Simulation summary

ωB97X-D3(BJ) predicts that the gas-phase abstraction Rh(cod)Cp + F → Rh(cyclo[CH2CH2CHCHCH2CHCHCH])Cp + HF (cod: 1,5-cyclooctadiene) has a length of the first reactant's carbon–hydrogen bond undergoing reaction of 1.10 Å, a Mayer bond order of the reacting C-H bond in the first reactant of 0.93, a Rh Hirshfeld charge (first reactant) of 0.35 e and a q(C) at the reaction center of reactant 1 (Hirshfeld) of -0.08 e. ωB97X-D3(BJ) predicts that the reactant-side minimum of the gas-phase abstraction Sb(N(CH3)2)3 + Cl = Sb(CH3NCH2)(N(CH3)2)2 + HCl (doublet) has a distance between the C and H atoms whose bond is broken in the reaction of 1.10 Å, a Mayer bond index of the C-H bond that the reaction cleaves of 0.95, a chlorine–hydrogen distance for the bond that the reaction forms of 2.88 Å and a bond order (Mayer) of the Cl–H bond formed on going from reactants to products of 0.00. ωB97X-D3(BJ) gives the transition state of the gas-phase abstraction Ru(chd)(CO)3 + O → Ru(cyclo[CH2CHCHCHCHCH])(CO)3 + OH (triplet path; chd: 1,3-cyclohexadiene) a breaking C–H bond length of 1.25 Å, a bond order (Mayer) of the C–H bond undergoing cleavage of 0.60, a length of the developing oxygen–hydrogen bond of 1.26 Å and a Mayer bond index for the forming O-H bond of 0.39. ωB97X-D3(BJ) gives the product complex of the gas-phase abstraction Co(acac)2 + O → Co(CH3C(O)CHC(CH2)O)(acac) + OH (sextet; acac: acetylacetonate) a distance between the C and H atoms whose bond is broken in the reaction of 5.71 Å, a Mayer bond index of the C-H bond that the reaction cleaves of 0.00, an oxygen–hydrogen distance for the bond that the reaction forms of 0.97 Å and a bond order (Mayer) of the O–H bond formed on going from reactants to products of 0.96.